First-principles data

Formula & Symmetry & System & Functional & Work function [eV] \\
\hline
HfRu2Si2 & I4/mmm & (100) surface, 8.1 Å film & r2SCAN+SOC & 4.79 \\
tetragonal cobalt distannide (CoSn2) & I4/mcm & (100)-oriented surface, film 12.6 angstroms in thickness & GGA-PBEsol & 4.30 \\